vacancy-ordered double perovskite Rb2TiCl6 (space group Fm-3m) by r2SCAN+rVV10 -> shear elastic modulus 10 GPa, E-modulus 26 GPa
tetragonal CrNi6Cu (space group P4/mmm, tetragonal) by r2SCAN -> shear elastic modulus 99 GPa, E-modulus 255 GPa